perovskite CaTiO3 with 2 Na for Ca and 1 O vacancy in 8 formula units, lowest arrangement found, stress-free, space group P1, pseudocubic axes a ≤ b ≤ c / LDA (remark: not checked against measurements; the perovskite cell's tilts and polarity may come from its cation order) / average bond angle at anions shared by neighboring octahedra 154.2 degrees / maximum deviation of the cell angles from 90° 1.2 degrees